Calculated properties

21R-SiC [R3m], (11-20) surface, ending in SiC over SiC, from the bulk band edges
functional: r²SCAN
valence band maximum below the vacuum level: 6.1 eV
lab value: SiC (phase not stated): ionisation energy = 6.5 eV (approximate value)